With r2SCAN+D3(BJ), we obtain for an isolated sheet of In7GaSe8 (Cm, monoclinic) (1 monolayer) a hole mass (harmonic mean over directions) of 3.997 m_e.
With rVV10, we obtain for NbSe2 (P-6m2, hexagonal) a density of states within about 0.4 eV of the Fermi level of 0.764 states/eV per atom.
Calculations on a nickel substitutional on zinc (NiZn) in PtAu2Zn (P4mm, tetragonal) (substituted fraction x = 1/8) with r2SCAN+rVV10 (remark: doubtful) yield a substitution energy of 0.9 eV.
With HSE06, we obtain for a neutral carbon interstitial (C(i)) in HfAs (R3m, rhombohedral) (28-atom cell, Hf-rich growth conditions) (remark: doubtful: it includes the strain energy of another functional's geometry) a formation energy of 3.0 eV.